Computed values

When V₂CrFe (space group P4/mmm) is calculated with GGA-PBEsol (remark: without LO-TO splitting), the highest Γ-point phonon frequency is 362 1/cm.
When ordered Sc₀.₈Al₀.₂N (space group C2/m) is calculated with SevenNet-0+D3(BJ) (machine-learned potential) (remark: without LO-TO splitting), the highest Γ-point phonon frequency is 669 1/cm.